Computed values

With rev-vdW-DF2, we obtain for SiH3Cl on the Co/Si-terminated (100) surface of CoSi a shortest interfacial Si–Co bond, adsorbate Si to surface Co of 2.24 Å, a shortest interfacial H–Co bond, adsorbate H to surface Co of 1.53 Å, a shortest interfacial Cl–Co bond, adsorbate Cl to surface Co of 2.35 Å, a length of the longest Si-H bond within the adsorbed species of 1.85 Å and a d_Si–Cl of the adsorbed species of 2.29 Å.

Calculations on Si(OEt)4 adsorbed on bare CoSi2(111), ending in a Si-Co-Si trilayer (molecularly adsorbed at 0.91 per nm²) with rev-vdW-DF2 yield a closest bonding distance of adsorbate Si to surface Co of 2.33 Å.

With rev-vdW-DF2, we obtain for Si(CH3)3 adsorbed on Co(0001) a shortest interfacial Si–Co bond, adsorbate Si to surface Co of 2.58 Å and a d_C–Si of the adsorbed species of 1.91 Å.